First-principles data

AlGaSb (75% Al)/InGaSb (6.25% In) interface on InAs(001) by HSE06 + spin-orbit coupling => conduction band lineup (second layer measured from the first layer) -0.445 eV, valence band lineup (first layer measured from the second layer) -0.352 eV, theoretical energy gap of the first layer 1.313 eV, theoretical energy gap of the second layer 0.516 eV
CuPd(110) deposited on LiTaO3(10−10) by r2SCAN+rVV10 with HSE06 band edges => n-type Schottky barrier 1.88 eV
Fd-3m Si(111) on Cmcm InVO4(010) by r2SCAN+rVV10 with HSE06 band edges => valence band lineup (film measured from the substrate) 2.52 eV, conduction band lineup (film measured from the substrate) -1.01 eV
Zn incorporated on Ge or Si sites at the boundary between the Si0.75Ge0.25 layer and the underlying Si(110), 1.19×10¹⁴ per cm² by r2SCAN (remark: the alloy is an ordered stand-in) => total energy with the impurity replacing Si in the interior of Si minus that with it at the main interface site 0.21 eV, substitutional impurity energy in the fifth atomic plane of silicon, referenced to the principal interfacial site 0.21 eV, energy for Si-site substitution in the third atomic layer of Si with respect to the main interfacial site 0.20 eV, E(Si site, 1st atomic layer of Si) − E(main interface site) 0.08 eV, energy with respect to the main interfacial site when replacing silicon in the first atomic layer of Si0.75Ge0.25 0.03 eV, energy for Si-site substitution in the second Si0.75Ge0.25 atomic layer with respect to the main interfacial site 0.00 eV
1L-WTeSe/1L-Mo0.5W0.5S2 by r2SCAN+rVV10 => interface binding energy 17.71 meV Å⁻², interlayer spacing 3.479 Å, interfacial dipole shift -0.013 eV
V3Sb on ZnO(10-10) by r2SCAN with HSE06 band edges (remark: this method failed its lab check) => n-type Schottky barrier -0.16 eV, p-type Schottky barrier 2.66 eV
amorphous Al2O3 with a largely disordered Cd overlayer, with 2 interfacial O atoms per nm² by r2SCAN with HSE06 band edges (remark: a learned potential made the glass; doubtful) => p-type Schottky barrier 3.518 eV
rhombohedral La4Ti3O12(0001)/cubic PbTe(111) interface by r2SCAN+rVV10 with HSE06 band edges => valence band lineup (film measured from the substrate) -2.45 eV
tetragonal MgF2(100) grown on SnSe(010) (Cmcm) by r2SCAN+rVV10 => W_sep 0.25 J m-2, shortest interfacial contact distance 3.07 Å, interface dipole (ID) 0.12 eV
hexagonal BeO(10-10) with a trigonal ZrTe2(0001) overlayer by r2SCAN+rVV10 with HSE06 band edges (remark: this method failed a lab check: a barrier's change between two metals on one substrate) => n-type Schottky barrier 6.03 eV, p-type Schottky barrier 3.57 eV
tetragonal AlInAs2(100) [zincblende (110)] grown on TiO2(110) (P42/mnm) by r2SCAN+rVV10 => W_sep 0.70 J m-2, shortest interfacial contact distance 1.79 Å, interface dipole (ID) -0.33 eV
cubic Ca(100) grown on cubic LaMg2(100) by r2SCAN+rVV10 => W_sep 1.22 J m-2, shortest interfacial contact distance 3.10 Å, Φ(film) − Φ(substrate) -0.47 eV